crystal & space group & system & functional & result & experiment \\
\hline
monoclinic AlNbO4 & - & rhodium dopant on a niobium site, 1 out of 6 & HSE06 & calculated largest gap near EF 2.200 eV; calculated electronic gap between occupied and empty levels 2.200 eV; net spin magnetisation per cell 2 μB; maximum local spin moment 0.837 μB & - \\
orthorhombic Ta2O5 & Pmmn, orthorhombic & chromium dopant on a tantalum site, 25% Cr doping & r²SCAN+rVV10 & calculated largest gap near EF 0.981 eV; calculated electronic gap between occupied and empty levels 0.981 eV & undoped Ta2O5 (phase not stated): band gap 3.85 eV (crystalline) \\